DFT results

At the transition-state theory on ωB97M-V//r2SCAN+rVV10 level, the reaction Mo(CO)6 → Mo(CO)5* + CO on hydroxylated monoclinic HfO2(-111), with 2.3 terminal OH and 2.3 bridging OH per nm² (1.31 nm² cell, gas at 10 Pa) (remark: not checked against measurements; with estimated vibrations) shows a Arrhenius activation energy of desorption of the gaseous product (250 °C) of 0.55 eV and a log10 of the rate constant of desorption of the gaseous product in s⁻¹ (250 °C) of 10.5. According to transition-state theory on optB88-vdW//r2SCAN+rVV10, the reaction [C2H3O2]* + Hf(MeCp)2Me2 → Me* + [C2H3O2]Hf(MeCp)2Me* (Hf(MeCp)2Me2 = dimethylbis(methylcyclopentadienyl)hafnium) at a full inhibitor layer of acetic acid (bound by AcOH → C2H3O2* + ½ H2; 7.4 per nm²), less one molecule per cell, on bare W(110) (1.48 nm² cell, gas at 10 Pa) (remark: not checked against measurements; from a constrained structure, not a true saddle; its electronic state is in doubt; with estimated vibrations) has a log10 of the rate constant of the reaction from the adsorbed state in s⁻¹ (250 °C) of -28.2.